First-principles data

* polar orthorhombic HfO<sub>2</sub> with Ti substituting for 6.25% of the cations, (001) film, -3% biaxial strain, Hf<sub>30</sub>Ti<sub>2</sub>O<sub>64</sub> SQS cell, homogeneous polarization switching via the tetragonal phase: HSE06 on r²SCAN+rVV10 geometries (remark: not checked against measurements; the tetragonal structure is no minimum here, so the path may pass by others) switching barrier E<sub>b</sub> 89.5 meV per formula unit
* hydrogen-passivated Si(100)-2×1 surface with a single H on every dimer atom, C atom (in CO; bonded to O, and to 2 Si of the surface) of reacted CO (inserted into a surface Si-Si bond), adsorption density 0.85 nm⁻²: PBEsol ΔSCF on r²SCAN+rVV10 geometries (remark: other products may be lower; less sure, as electrons probably drifted into a level that the hole pulls down) C 1s core-electron binding energy (CEBE) from the adsorbate-free substrate's vacuum level on a scale anchored to one measured line 290.26 eV
* perovskite CaTiO3 with 5 Sn for Ti in 8 formula units, one quasi-random cell, stress-free, space group P1, pseudocubic axes a ≤ b ≤ c, single domain at 0 K and fixed strain: LDA (remark: the same calculation in r2SCAN+rVV10 missed its lab check; the cell is polar, so this may be a frozen ferroelectric's response; r2SCAN+rVV10 overestimates undoped CaTiO3's permittivity) Tr(ε<sub>static</sub>)/3 31.7, a-axis static dielectric constant 44.4, static dielectric constant along b 21.9, static ε<sub>r</sub> along c 28.8
* vicinal 4H-SiC(0001) surface with bilayer steps and H termination, reaction H* + H* → H2(g) (recombinative desorption) at two neighbouring atoms of a step's edge (C-H and C-H), periodic surface cell, 2.62 nm²: r²SCAN+rVV10 (remark: this method missed its lab check on barriers; a higher saddle may lie on the way; a spin crossing wasn't calculated; its electronic state is in doubt; the saddle covers only part of the step) barrier for the back reaction of the adsorbed products 0.42 eV
* gaseous LaCl3(NHMe2)⁺, doublet, in loosely held pieces, cation of: trichloro(dimethylamine)lanthanum: ωB97X-D3(BJ) Hirshfeld charge on La 1.01 e, algebraically smallest Hirshfeld charge of an individual chlorine atom -0.28 e, Hirshfeld charge of the most positive chlorine atom -0.27 e, Hirshfeld spin density on La 0.00, Hirshfeld N<sub>α</sub> − N<sub>β</sub> for each Cl atom 0.00
* gaseous SbF, name: antimony monofluoride: ωB97M-V without VV10//ωB97X-D3(BJ) dipole moment 2.39 D
* As_Si defect 0.6 Å beneath the Co/Si-terminated (100) surface of CoSi: BEEF-vdW on rescaled rev-vdW-DF2 geometries (remark: the same calculation in rev-vdW-DF2 missed its lab check on pure metals; the clean slab may be magnetic) substitutional impurity formation energy (μ_As set by gaseous AsH<sub>3</sub> minus 3/2 H<sub>2</sub>, μ_Si by bulk solid Si) -0.10 eV
* the gas-phase dissociative ionization e⁻ + SiCl3(Me-amd) → SiCl2(Me-amd) + Cl⁺ + 2 e⁻, Me-amd: N,N'-dimethylacetamidinato: B2GP-PLYP-D3(BJ)//ωB97X-D3(BJ) (remark: not checked against measurements) minimum energy thermochemically required for the reaction at 0 K 17.47 eV
* amorphous SiO<sub>2</sub> film surface with an areal OH density of 4.1/nm², tricarbonyl(trimethylenemethane)ruthenium adsorbed on a full inhibitor layer of butyltrihydroxysilane (bound by Si(nBu)(OH)3 + H* → SiC4H11O2* + H2O; 2.8 per nm²), less one molecule per cell,, surface cell area 1.45 nm², p = 10 Pa: transition-state theory on ωB97M-V//r²SCAN+rVV10 (remark: not checked against measurements; one patch of a glass that a learned potential made; the slab has a lower form; with estimated vibrations) log10 of the fractional coverage of physisorbed or chemisorbed intact molecules in equilibrium with the gas at 250 °C, not counting reactions -7.6
* bare CoSi2(111), ending in a Si-Co-Si trilayer, Al atom (in CH3Al; bonded to C, and to 3 Si and 3 Co of the surface) of reacted AlHMe2 (split into CH3Al (on Co and Si), H (on Co and Si) and CH3 (on Si)), coverage 0.91 per nm²: r²SCAN ΔSCF on r²SCAN+rVV10 geometries (remark: not checked against measurements; other products may be lower) core-level Al 2p3/2 binding-energy shift (relative to Al bonded to H and 2 C in gaseous AlHMe2, after adding the adsorbate-free surface's work function) -1.87 eV, initial-state part of the Al 2p3/2 shift (relative to Al bonded to H and 2 C in gaseous AlHMe2, after adding the adsorbate-free surface's work function) 1.51 eV, final-state (screening) part of the Al 2p3/2 shift (relative to Al bonded to H and 2 C in gaseous AlHMe2, after adding the adsorbate-free surface's work function) -3.38 eV
* e + OsOCl<sub>4</sub> → O + OsCl<sub>4</sub>+ + 2e (dissociative ionization, gas phase): PBE0-D3(BJ)//ωB97X-D3(BJ) (remark: not checked against measurements) minimum energy thermochemically required for the reaction at 0 K 13.42 eV
* a-Si<sub>3</sub>N<sub>4</sub> with 4.3 NH<sub>2</sub>/nm² and 4.3 NH/nm², reaction N-H* + Ru(dmpd)2 → N-Ru(dmpd)* + Hdmpd (Ru(dmpd)2 = bis(2,4-dimethylpentadienyl)ruthenium) at a full inhibitor layer of acetic acid (bound by AcOH + NH2* → C2H3O2* + NH3; 4.3 per nm²), simulation cell cross-section 1.16 nm²: optB88-vdW//r²SCAN+rVV10 (remark: not checked against measurements; a higher saddle may lie on the way; a spectator ligand has slipped on or left its metal; its edge-sharing tetrahedra may be unusually reactive; one patch of a glass that a learned potential made; the slab has a lower form) TS energy relative to separated reactants 2.44 eV, activation energy from the adsorbed state 3.46 eV, inhibitor-induced shift in transition-state energy (inhibited minus uninhibited surface, each at its best site) 2.38 eV
* orthorhombic (Pca2_1) Hf<sub>0.5</sub>Zr<sub>0.5</sub>O<sub>2</sub>(001) ferroelectric capacitor with W(110) electrodes at zero bias, 8 cation planes thick, ordered alloy, bcc W strained to fit the film, abrupt single-domain model, polarization counted from cubic fluorite, with 1/2 O removed for each outermost cation at its top interface, polarized away from the top interface: RPBE on r²SCAN+rVV10 geometries (remark: not checked against measurements; includes any change in the interface's reconstruction) uncorrected reaction energy for oxygen loss from the stoichiometric interface, referred to O<sub>2</sub> at 0 K 3.59 eV per O removed
* zinc blende AlN co-doped with 16.7% Mg and 8.33% V on the cation sites, stress-free, Al<sub>36</sub>Mg<sub>8</sub>V<sub>4</sub>N<sub>48</sub> SQS supercell, one configuration: HSE06 on r²SCAN+rVV10 geometries (remark: not checked against measurements; a structure has almost no gap, so the k-mesh may be too coarse) energy difference from the wurtzite phase, E − E<sub>wurtzite</sub> 113.7 meV per formula unit
* the gas-phase ion-pair formation e⁻ + GaCl3(PMe3) → GaCl2(PMe3)⁺ + Cl⁻ + e⁻: r²SCAN-D4//ωB97X-D3(BJ) (remark: not checked against measurements) minimum energy thermochemically required for the reaction at 0 K 6.89 eV
* hydroxylated rutile-SnO<sub>2</sub>(110) carrying 4.7 terminal OH nm⁻² and 4.7 bridging OH nm⁻², reaction O-Sn(NMe2)3* + H2O → O-Sn(NMe2)2(OH)* + HNMe2 (co-reactant's ligand exchange; following O-H* + Sn(NMe2)4 → O-Sn(NMe2)3* + HNMe2; the grafted Sn is bonded to one O and one OH of the surface), periodic surface cell, 1.29 nm²: r²SCAN+rVV10 (remark: other bonds change too; sensitive to the slab's thickness) zero-point energy correction to the reaction energy from the separated reactants to the separated products 0.09 eV